Simulation summary

tetragonal CuMgP (0 0 1) (space group P4/nmm, tetragonal), 18.3 Å slab by sX-LDA -> E_vac − E_CBM 3.2 eV
AlAuBr3Cl, S-on-Br substitution (site 2 of 3) in a sheet, substituted fraction x = 1/18 by HSE06 (remark: doubtful) -> E_vac − E_CBM 5.8 eV
As2O3 (arsenic(III) oxide), neutral O-site vacancy (site 2 of 3) in a sheet, simulation box of 20 atoms by r2SCAN+rVV10 -> E_vac − E_CBM 2.5 eV
orthorhombic ordered In0.4Ga0.6P0.8As0.2 (1 0 0) (space group Imm2, orthorhombic), 6.0 Å slab by HSE06 -> E_vac − E_CBM 4.6 eV
Ge2O3 (space group R-3), sheet, 2 layers by HSE06 -> E_vac − E_CBM 2.0 eV
orthorhombic ordered Mg0.5Cd0.5S (0 1 0) (space group Pmc21, orthorhombic), 21.1 Å slab by r2SCAN+D3(BJ)-ATM -> E_vac − E_CBM 3.9 eV
trigonal As2Na2Th (10-11) (space group P-3m1, trigonal), 10.3 Å slab by r2SCAN+SOC -> E_vac − E_CBM 4.3 eV
tetragonal Cl5NiRb2 (1 0 0) (space group I4mm, tetragonal), 7.0 Å slab by r2SCAN+rVV10 -> E_vac − E_CBM 5.9 eV
Cu2ZrS3, neutral Cu-on-S antisite (next to 3 Cu and 1 Zr) in a sheet, 36-atom cell by HSE06 (remark: doubtful) -> E_vac − E_CBM 4.2 eV
tetragonal BGeNaO4 (1 0 0) (space group I-4, tetragonal), 4.8 Å slab by HSEsol+SOC -> E_vac − E_CBM 1.0 eV
ramsdellite TiO2 (space group Pnma), (100) surface, 9.4 Å film by HSE06 -> E_vac − E_CBM 4.7 eV; vs lab value: TiO2 (phase not stated): electron affinity 4.1 eV (from conduction band minimum versus vacuum)
monoclinic Pb6S2SeTe3 (0 1 0) (space group C2/m, monoclinic), 19.7 Å slab by vdW-DF2 -> E_vac − E_CBM 4.4 eV
Mo2Se3Te, S substituting for Se (site 2 of 3) in a sheet, 1 in 18 by HSE06 (remark: doubtful) -> E_vac − E_CBM 4.1 eV
orthorhombic I3K2Na (1 0 0) (space group Immm, orthorhombic), 9.5 Å slab by r2SCAN -> E_vac − E_CBM 1.6 eV
monoclinic Ca2Ge3O8 (1 1 0) (space group C2/m, monoclinic), 15.4 Å slab by LDA -> E_vac − E_CBM 4.0 eV
AlClS, neutral S-site vacancy in a sheet, simulation box of 36 atoms by HSE06 (remark: doubtful) -> E_vac − E_CBM 4.9 eV
rhombohedral ordered Cd0.5Hg0.5Se0.5Te0.5 (11-20) (space group R3m, rhombohedral), 8.9 Å slab by HSE06 -> E_vac − E_CBM 4.2 eV
CaAl2Si2-type As2BaMg2 (11-20), 6.7 Å slab by LDA -> E_vac − E_CBM 3.1 eV
monoclinic CsSbF4 (cesium tetrafluoroantimonate(III)) (space group C2, monoclinic), (1 0 0) facet, 3.8 Å slab by HSE06 -> E_vac − E_CBM 1.9 eV
KNa2P (space group Fm-3m), (110) surface, 12.7 Å film by r2SCAN -> E_vac − E_CBM 2.3 eV
Cu2SnS3 (space group Imm2), (010) surface, 5.7 Å film by r2SCAN+SOC -> E_vac − E_CBM 4.6 eV
rhombohedral AsBa2Pd6Si (10-10) (space group R-3m, rhombohedral), 7.7 Å slab by r2SCAN -> E_vac − E_CBM 3.4 eV
tetragonal O4PbZr (1 1 0) (space group I41md, tetragonal), 4.9 Å slab by TASK -> E_vac − E_CBM 5.6 eV
antifluorite lithium sulphide (1 1 0) (space group Fm-3m, cubic), 22.1 Å slab by r2SCAN -> E_vac − E_CBM 1.7 eV